First-principles data

Crystal & Theory & Remark & Result \\
\hline
interface of Hg0.0625Zn0.9375S0.8125Te0.1875 with GaP0.4375As0.5625 on a (110) Ge substrate & HSE06 + spin-orbit coupling & this method failed a lab check: barrier for electrons & CBO (second layer relative to the first layer) 0.208 eV \\
interface of Al0.5Ga0.5As0.75Sb0.25 with Al0.875Ga0.125As0.3125Sb0.6875 on a (001) InP substrate & HSE06 + spin-orbit coupling & - & CBO (second layer relative to the first layer) 0.142 eV; VBO (first layer relative to the second layer) -0.183 eV; theoretical bandgap of the first layer 1.359 eV; theoretical bandgap of the second layer 1.318 eV \\
interface of LaIn0.25Sc0.75O3 with LaScO3 on a (001) GdScO3 substrate & a dielectric-dependent hybrid + spin-orbit coupling & this method failed a lab check: barrier for electrons & CBO (second layer relative to the first layer) -0.319 eV \\
interface of YInO3 with BaTiO3 on a (001) LaScO3 substrate & a dielectric-dependent hybrid + spin-orbit coupling & this method failed a lab check: barrier for electrons & CBO (second layer relative to the first layer) -1.484 eV \\
InAs0.4375P0.5625/In0.625Al0.375As on InP(001) & HSE06 + spin-orbit coupling & - & CBO (second layer relative to the first layer) 0.255 eV; VBO (first layer relative to the second layer) -0.003 eV; theoretical bandgap of the first layer 0.896 eV; theoretical bandgap of the second layer 1.149 eV \\
interface of GaAs with Al0.4375In0.5625P on a (001) Al0.8125Ga0.1875As substrate & HSE06 + spin-orbit coupling & - & CBO (second layer relative to the first layer) 0.227 eV; VBO (first layer relative to the second layer) 0.696 eV; theoretical bandgap of the first layer 1.276 eV; theoretical bandgap of the second layer 2.199 eV \\
interface of β-Ga2O3 with β-Ga1.25Al0.75O3 on a (010) β-Ga1.25Al0.75O3 substrate & a dielectric-dependent hybrid + spin-orbit coupling & - & CBO (second layer relative to the first layer) 0.800 eV; theoretical bandgap of the first layer 5.204 eV; theoretical bandgap of the second layer 5.973 eV \\
interface of Al0.0625In0.9375P with InP0.5625As0.4375 on a (001) InP substrate & HSE06 + spin-orbit coupling & - & CBO (second layer relative to the first layer) -0.284 eV; VBO (first layer relative to the second layer) -0.303 eV; theoretical bandgap of the first layer 1.483 eV; theoretical bandgap of the second layer 0.896 eV \\
interface of Ga0.1875Al0.8125As with AlAs on a (001) Al0.4375Ga0.5625As substrate & HSE06 + spin-orbit coupling & - & CBO (second layer relative to the first layer) -0.108 eV; VBO (first layer relative to the second layer) 0.112 eV; theoretical bandgap of the first layer 1.977 eV; theoretical bandgap of the second layer 1.980 eV \\
interface of BaTiO3 with BaTi0.5Hf0.5O3 on a (001) BaTiO3 substrate & a dielectric-dependent hybrid + spin-orbit coupling & this method failed a lab check: barrier for electrons & CBO (second layer relative to the first layer) 0.630 eV \\
Ge/Si0.875Ge0.125 on Si0.25Ge0.75(001) & HSE06 + spin-orbit coupling & - & CBO (second layer relative to the first layer) -0.632 eV; VBO (first layer relative to the second layer) 0.590 eV; theoretical bandgap of the first layer 0.704 eV; theoretical bandgap of the second layer 0.662 eV \\
interface of Zn0.375Hg0.625S with Mg0.875Zn0.125S on a (110) GaAs substrate & HSE06 + spin-orbit coupling & - & CBO (second layer relative to the first layer) 1.782 eV; VBO (first layer relative to the second layer) 1.209 eV; theoretical bandgap of the first layer 1.234 eV; theoretical bandgap of the second layer 4.225 eV \\
interface of AlAs with Al0.5Ga0.5As0.4375Sb0.5625 on a (001) In0.4375Ga0.5625As substrate & HSE06 + spin-orbit coupling & - & CBO (second layer relative to the first layer) 0.417 eV; VBO (first layer relative to the second layer) -0.763 eV; theoretical bandgap of the first layer 1.709 eV; theoretical bandgap of the second layer 1.363 eV \\
interface of AlSb0.375P0.625 with Ga0.375In0.625P on a (001) GaAs substrate & HSE06 + spin-orbit coupling & - & CBO (second layer relative to the first layer) 0.016 eV; VBO (first layer relative to the second layer) 0.432 eV; theoretical bandgap of the first layer 1.298 eV; theoretical bandgap of the second layer 1.745 eV \\
In0.8125Al0.1875As/AlSb on GaSb(001) & HSE06 + spin-orbit coupling & - & CBO (second layer relative to the first layer) 1.161 eV; VBO (first layer relative to the second layer) -0.252 eV; theoretical bandgap of the first layer 0.548 eV; theoretical bandgap of the second layer 1.456 eV \\
AlAs0.9375P0.0625/Al0.6875Ga0.3125As on GaAs(001) & HSE06 + spin-orbit coupling & - & CBO (second layer relative to the first layer) 0.187 eV; VBO (first layer relative to the second layer) -0.220 eV; theoretical bandgap of the first layer 1.987 eV; theoretical bandgap of the second layer 1.954 eV \\